Calculated properties

## TaS2H (R3m)
rVV10 results
average volume per atom: 15.5 Å³/atom

## Zn3S2Te (I-4m2)
PBEsol results
bulk elastic modulus: 67 GPa

## Be4CdS2Se3 (Imm2), -1.5% uniaxial strain along [010]
CAM-B3LYP results
computed band gap: 5.93 eV

## Cu5Si (P-62m), -2% uniaxial strain along [11-20]
mBEEF results
D(E) averaged from about 0.2 eV below to about 0.2 eV above E_F: 0.286 states/eV per atom
strain energy: 0.385 meV per atom
uniaxial stress (tension positive): -1.293 GPa

## Lu3GeS2 (P-3m1)
r2SCAN results
average volume per atom: 21.0 Å³/atom

## SrSnS3 (C2/m)
SevenNet-l3i5 (machine-learned potential) results
remark: without LO-TO splitting
highest optical phonon frequency at Γ: 342 cm⁻¹

## chalcopyrite CuBSe2 (I-42d)
CAM-B3LYP results
average volume per atom: 17.2 Å³/atom

## OsTi2 (P-3m1)
PBEsol results
average volume per atom: 14.9 Å³/atom

## Bi2LaLi3 (P-3m1)
LC-ωPBE results
computed band gap: 3.90 eV

## BaFrF3 (Pm-3m)
HSE06+BSE results
n at 589 nm including e–h interaction: 1.562

## PtIr5 (Cmmm), +2% biaxial strain in the (001) plane
vdW-DF2 results
computed band gap: 0.00 eV

## Ga4InP3As2 (R3m)
LDA results
remark: doubtful: it includes the strain energy of another functional's geometry
formation enthalpy: -0.31 eV atom⁻¹